Ag<sub>3</sub>Cl<sub>6</sub>CuNa<sub>2</sub> (space group C2, No. 5) / DFT (PBEsol) (remark: doubtful: the cell and its end members may not have kept one structure) / E<sub>mix</sub> (ref. CuAgCl<sub>2</sub> and NaAgCl<sub>2</sub>, both P-4m2): -1.542 meV per atom